First-principles data

When the reaction Si-H* + MoO2Cl2 → Si-MoO2Cl* + HCl (ligand exchange on a hydrogen-ended surface) on Si(100)-(2×1) with H-Si-Si-H surface dimers (1.18 nm² cell) is calculated with r²SCAN+rVV10 (remark: not checked against measurements), the activation barrier (from the adsorbed state) is 1.32 eV, the transition-state energy (relative to the separated reactants) is 0.88 eV, the reverse barrier (from the adsorbed products) is 0.46 eV and the overall barrier (largest rise from any state to a later one, desorption included) is 1.32 eV.
When triethylaluminium adsorbed on a full inhibitor layer of (dimethylamino)trimethylsilane (bound by SiMe3(NMe2) + H* → SiC3H9* + C2H7N; 2.8 per nm²), less one molecule per cell, on amorphous SiO2 with 4.1 OH per nm² (1.45 nm² cell) is calculated with ωB97M-V//r²SCAN+rVV10 (remark: not checked against measurements; one patch of a glass that a learned potential made; the slab has a lower form), the molecular adsorption energy (negative if bound) is -1.15 eV.
When the reactant complex of the gas-phase ligand exchange Rh(CH2CHCH2)3 + AlI3 → Rh(CH2CHCH2)2I + Al(CH2CHCH2)I2 (singlet) is calculated with ωB97X-D3(BJ), the Rh-C distance (bond that the reaction breaks) is 2.16 Å, the Rh-C Mayer bond order (bond that the reaction breaks) is 1.30, the Al-I distance (bond that the reaction breaks) is 2.50 Å, the Al-I Mayer bond order (bond that the reaction breaks) is 1.05, the Rh-I distance (bond that the reaction forms) is 4.98 Å and the Rh-I Mayer bond order (bond that the reaction forms) is 0.00.
We ran r²SCAN with semicore states on an O atom (bonded to 3 Ga at 1.87 to 1.89 Å) in amorphous InGaZnO_x (In/Ga/Zn molar ratio 1/3/2) (defect-free, quenched sample 2) (remark: such values missed their lab check; a learned potential made the glass) and found that its quadrupole coupling C_Q of ¹⁷O is 6.09 MHz.
We ran rev-vdW-DF2 on gaseous AgC10H19N2, the monomer of Ag2(C10H19N2)2 (C10H19N2 has SMILES CC(C)(C)N=C1CCC(C)(C)[N-]1) (from the crystal with space group P21/c, 2 formula units per primitive cell) and found that its dipole moment is 0.49 D.
We ran HSE06 on r²SCAN geometries on an O atom (bonded to 1 In and 2 Ga; 2.58 Å from the defect) at interstitial H (charge +1; as a hydroxyl; nearest metals Ga at 2.4 Å, Ga at 2.7 Å, Zn at 2.7 Å, Ga at 2.8 Å and Ga at 3.2 Å) in glassy InGaZnO4 (remark: such values missed their lab check; a learned potential made the glass; includes a lasting rearrangement of the glass) and found that its quadrupole coupling C_Q of ¹⁷O is 5.10 MHz.
When the reaction SiH2Cl2(g) → SiHCl2* + H* (dissociative adsorption) at the two atoms of one dimer (bare Si and bare Si) on clean Si(001)-2×1, with one Sn atom just under the site (2.36 nm² cell) is calculated with HSE06-D3(BJ)//r²SCAN+rVV10 (remark: r2SCAN+rVV10 missed its lab check on barriers), the activation barrier (from the adsorbed state) is 0.17 eV, the transition-state energy (relative to the separated reactants) is -0.35 eV, the reverse barrier is 2.12 eV and the overall barrier (largest rise from any state to a later one) is 0.17 eV.
When the gas-phase dissociative electron attachment e⁻ + AlMe(OEt) → Al(OEt) + CH3⁻ is calculated with B2GP-PLYP-D3(BJ)//ωB97X-D3(BJ) (remark: not checked against measurements), the thermochemical threshold energy at 0 K is 1.39 eV.
We ran r2SCAN meta-GGA on Ru at the [1-10] Σ11 (332) symmetric tilt grain boundary in bcc Mo (one solute atom per 0.93 nm²) (remark: this method missed its lab check) and found that its segregation energy from a substitutional site in bulk Mo (negative if bound) (most stable site) is -1.33 eV.
We ran transition-state theory on r²SCAN+rVV10 on the reaction Hf(NMe2)4 → C8H23HfN4* + H* (by C-H scission; Hf(NMe2)4 = tetrakis(dimethylamido)hafnium) at a full inhibitor layer of hexanethiol (bound by HexSH → C6H13S* + ½ H2; 6.1 per nm²), less one molecule per cell, on clean copper (111) surface (1.48 nm² cell, gas at 10 Pa) (remark: not checked against measurements; a structure isn't fully relaxed; a surface atom is drawn up, over an unknown barrier; from a constrained structure, not a true saddle; includes a rearrangement of the surface; the inhibitors move aside, over an unknown barrier; with estimated vibrations) and found that its Arrhenius activation energy of the reaction from the adsorbed state (250 °C) is 3.55 eV, its log10 of the prefactor of the reaction from the adsorbed state in s⁻¹ (250 °C) is 9.9, its log10 of the rate constant of the reaction from the adsorbed state in s⁻¹ (250 °C) is -24.3 and its log10 of the reaction probability per collision (250 °C) is -39.0.
When a Cl atom (in Cl5Si2; bonded to Si, and to Hf of the surface; one of 2 alike) of reacted Si2Cl6 (split into Cl5Si2 (on Hf and O) and Cl (on Hf)) on hydroxylated monoclinic HfO2(-111), with 2.3 terminal OH and 2.3 bridging OH per nm² (coverage 0.76 per nm²) is calculated with PBEsol ΔSCF on r²SCAN+rVV10 geometries (remark: not checked against measurements; other products may be lower), the core-level Cl 2p3/2 binding-energy shift (relative to Cl bonded to Si in gaseous Si2Cl6) is -1.62 eV.
We ran LAK on r²SCAN geometries on an O atom (bonded to 3 Ga; 3.10 Å from the defect) at interstitial H (charge +1; as a hydroxyl; nearest metals Ga at 2.4 Å, Ga at 2.5 Å, Ga at 2.6 Å, Ga at 2.7 Å and Ga at 3.2 Å) in glassy Ga2O3 (remark: such values missed their lab check; a learned potential made the glass) and found that its quadrupole coupling C_Q of ¹⁷O is 4.96 MHz.